Computed values

Crystal  Space group  Functional  Result
orthorhombic KWF₄  Immm, #71  DFT-r2SCAN  magnetic moment 0.00 μB/atom
monoclinic Na₃Mn₂SbO₆  C2/m, #12  r2SCAN+U  largest atomic moment 4.27 μB; magnetisation 0.00 T; lead of parallel spins over the best other order -18 meV per magnetic atom